Computed values

Calculations on Hg3ZnTe4 [Pm, monoclinic] (-1.2% uniaxial strain along [100]) with DFT-PBEsol (remark: without LO-TO splitting) yield a highest zone-center phonon frequency of 174 cm⁻¹.

Calculations on Sc4GeSe2P [P2/m, monoclinic] with DFT-PBEsol yield a lowest optical phonon at the zone centre (negative if imaginary) of 107.7 cm⁻¹.

With r2SCAN+D3(BJ), we obtain for Mg2SeTe [P4/mmm] a volume of 23 Å³ per atom.

Calculations on TaTiSi [I4/mmm] with MACE-MPA-0 (machine-learned potential) yield an elastic constant C44 of 102.8 GPa, a Poisson's ratio (Hill average) of 0.252, a longitudinal speed of sound in a polycrystal of 5.887 km/s, a transverse speed of sound in a polycrystal of 3.390 km/s and an elastic Debye temperature of 448.1 K.

Calculations on CaCd2Zn2S5 [R3m] with DFT-r2SCAN yield a lowest optical phonon at the zone centre (negative if imaginary) of 13.65 cm⁻¹.

Calculations on InAl3P3As [P3m1, trigonal] (on the lattice of InAl3P3Sb) with DFT-HSE06 (remark: without LO-TO splitting) yield a highest zone-center phonon frequency of 429 cm⁻¹.

Calculations on AlSiP [P3m1, trigonal] with DFT (LDA) (remark: doubtful: it includes the strain energy of another functional's geometry) yield a formation energy of -0.4 eV per atom.

Calculations on CsRbI2 [P4/mmm, tetragonal] with DFT-PBEsol yield a bulk modulus of 13 GPa.